Calculated properties

Within DFT-PBEsol, V3Nb2TaN6 (P31m, trigonal) is found to have an average DOS within approximately ±0.4 eV of the Fermi level of 0.560 states/eV per atom and an energy relative to the composition-weighted average of NbVN2 and TaVN2 in their P3m1 forms of -0.551 meV atom⁻¹.

Within DFT-r2SCAN, Al5BO (C2, monoclinic) is found to have an average DOS within approximately ±0.4 eV of the Fermi level of 0.091 states/eV per atom and an energy relative to the composition-weighted average of B6O and Al6O in their R-3m forms of 106.4 meV atom⁻¹.

A neutral Se-on-Te antisite defect in PtSeTe (P3m1, trigonal) (calculated in a cell of 27 atoms) was studied in DFT-PBE, where its average DOS within approximately ±0.4 eV of the Fermi level equals 0.321 states/eV per atom.

Within DFT-r2SCAN, Si2CGe (R3m) is found to have an average DOS within approximately ±0.4 eV of the Fermi level of 0.163 states/eV per atom.

P at the N position in Ti2CN (R-3m, rhombohedral) (with 14.3% phosphorus) was studied in AM05, where its average DOS within approximately ±0.4 eV of the Fermi level equals 0.317 states/eV per atom.

Within r2SCAN+rVV10, a neutral As-on-Mo antisite (site 2 of 3) in NbMo3As4 (Pm) (under -1% of biaxial strain in the (001) plane (on the ordered crystal's own axes), 32-atom cell) is found to have an average DOS within approximately ±0.4 eV of the Fermi level of 0.492 states/eV per atom.

A neutral Sb vacancy in Ga3PAsSb (P3m1, trigonal) (calculated in a cell of 24 atoms) was studied in DFT (LDA), where its average DOS within approximately ±0.4 eV of the Fermi level equals 0.124 states/eV per atom.

Within SCAN, ordered Nb0.5Ta0.5TiSi2 (Pmmm, orthorhombic) is found to have an average DOS within approximately ±0.4 eV of the Fermi level of 0.451 states/eV per atom.

The neutral Au self-interstitial in SnAu5 (R32, rhombohedral) (calculated in a cell of 24 atoms) was studied in DFT-PBE (remark: doubtful: the k-mesh, or the interpolation on it, may be too coarse), where its average DOS within approximately ±0.4 eV of the Fermi level equals 0.245 states/eV per atom.

Within DFT (LDA), Zn at the B position (site 4 of 4) in AlB4N4P (R3m, rhombohedral) (1 out of 16) is found to have an average DOS within approximately ±0.4 eV of the Fermi level of 0.070 states/eV per atom.

Within DFT (LDA), neutral interstitial N in Mo2WC3 (P-6m2, hexagonal) (calculated in a cell of 24 atoms) is found to have an average DOS within approximately ±0.4 eV of the Fermi level of 0.189 states/eV per atom.

Pb at the Mo position (site 1 of 2) in ordered Ta0.5Nb0.5MoP2 (Amm2, orthorhombic) (1 out of 6) was studied in DFT-r2SCAN, where its average DOS within approximately ±0.4 eV of the Fermi level equals 0.425 states/eV per atom.

A neutral Al-on-Y antisite defect in ordered YNi4Ga0.5Al0.5 (Cmmm, orthorhombic) (calculated in a cell of 36 atoms) was studied in DFT-PBEsol, where its average DOS within approximately ±0.4 eV of the Fermi level equals 0.691 states/eV per atom.

NbTi2CN2 (Amm2, orthorhombic) was studied in SCAN, where its average DOS within approximately ±0.4 eV of the Fermi level equals 0.368 states/eV per atom.

Within LAK, a neutral Co-on-Al antisite defect (next to 6 Al, 4 Co and 4 Ir) in Al3CuCoIr (P4mm, tetragonal) (calculated in a cell of 24 atoms) is found to have an average DOS within approximately ±0.4 eV of the Fermi level of 0.258 states/eV per atom, a spin polarisation near the Fermi level of -19.40 % and a max. atomic spin moment ms of 2.148 μ_B.

Within DFT (LDA), W at the Nb position (next to 4 C and 1 N) in Cr2Nb2CN (P4mm, tetragonal) (1 out of 8) is found to have an average DOS within approximately ±0.4 eV of the Fermi level of 0.445 states/eV per atom.